low-density non-crystalline InGaZnO4 (mass density 5.24 g/cm³), O atom (bonded to 1 In, 1 Ga and 2 Zn; 3.99 Å from the defect) at interstitial H (charge -1; as a hydroxyl; nearest metals Zn at 2.7 Å, In at 2.8 Å, Ga at 2.8 Å, In at 3.0 Å and Zn at 3.1 Å) / r²SCAN (remark: not checked against measurements; a learned potential made the glass; metals trap two of the electrons, and in HSE06 such forms are almost never as stable as charge +1; includes a lasting rearrangement of the glass; without the cell's charged background, about 0.2 eV higher per unit of positive charge; with the core hole its sign may differ) / initial-state O 1s binding-energy shift (relative to its element's mean in the defect-free film): -0.22 eV / initial-state O 1s binding-energy shift (relative to the same atom without the defect): -0.11 eV